## capture of a free electron by vapor-phase Ir(CO)(PF3) with dissociation to Ir(PF3)⁻ + CO
CCSD(T)//ωB97X-D3(BJ) results
remark: not checked against measurements; includes a large, rough spin-orbit shift; a ground state's spin is unsure
Eth (thermochemical, 0 K): 0.44 eV

## dissociative ionization of gaseous TiCl2(NH2)2 by electron impact to give TiCl2(NH2) + NH2⁺ + 2 e⁻
B2GP-PLYP-D3(BJ)//ωB97X-D3(BJ) results
remark: not checked against measurements
Eth (thermochemical, 0 K): 14.62 eV

## SnCl(OH2) + Cl⁺ + 2e⁻ channel in the electron ionization of gas-phase SnCl2(OH2)
B2GP-PLYP-D3(BJ)//ωB97X-D3(BJ) results
remark: not checked against measurements
Eth (thermochemical, 0 K): 17.03 eV

## gas-phase dissociative electron attachment e⁻ + Ir(Me-amd)(cod) → Ir(cod) + Me-amd⁻, Me-amd: N,N'-dimethylacetamidinato, cod: 1,5-cyclooctadiene
ωB97M-V//ωB97X-D3(BJ) results
remark: not checked against measurements
Eth (thermochemical, 0 K): 3.15 eV

## neutral loss of SH on electron ionization of gaseous Ti(SH)4 (products: Ti(SH)3⁺ + SH + 2 e⁻)
B2GP-PLYP-D3(BJ)//ωB97X-D3(BJ) results
remark: not checked against measurements
Eth (thermochemical, 0 K): 10.79 eV

## electron-induced dipolar dissociation of gaseous CHF2Cl into Cl⁻ and CHF2⁺
PBE0-D3(BJ)//ωB97X-D3(BJ) results
remark: not checked against measurements
Eth (thermochemical, 0 K): 8.87 eV

## gas-phase dissociative electron attachment e⁻ + GeH2Et2 → GeH2Et⁻ + C2H5
r2SCAN-D4//ωB97X-D3(BJ) results
remark: not checked against measurements
Eth (thermochemical, 0 K): 1.49 eV

## TiH + O⁺ + 2e⁻ channel in the electron ionization of gas-phase Ti(O)H
ωB97M-V//ωB97X-D3(BJ) results
remark: not checked against measurements
Eth (thermochemical, 0 K): 20.69 eV